Simulation summary

Cl-covered monoclinic HfO2(-111), 9.2 Cl atoms/nm², reaction Hf(CH3CN)* + 4 Cl* → Hf vacancy + HfCl4(CH3CN)(g) at a top Hf atom (originally bonded to 4 O and 3 Cl), 1.31 nm² slab cell / r2SCAN+rVV10 (remark: not checked against measurements; includes the strain of a crowded layer; may include a rearrangement of the surface) / energy change on desorption of the etch product: 2.08 eV
α-AlF3(11-20), reaction Al(Me2amd)2* + F* → Al vacancy + AlF(Me2amd)2(g) (Me2amd = N,N'-dimethylacetamidinate) at a top Al atom (originally bonded to 5 F), 1.39 nm² slab cell / HSE06-D3(BJ)//r2SCAN+rVV10 (remark: not checked against measurements) / energy change on desorption of the etch product: 5.28 eV
clean surface of amorphous Al2O3, reaction Al(CH3COO)3* + 3 H* (on O) → Al vacancy holding 3 H + Al(CH3COO)3(g) at a top Al atom (originally bonded to 3 O), 1.11 nm² slab cell / HSE06-D3(BJ)//r2SCAN+rVV10 (remark: not checked against measurements; one patch of a glass that a learned potential made) / energy change on desorption of the etch product: 4.11 eV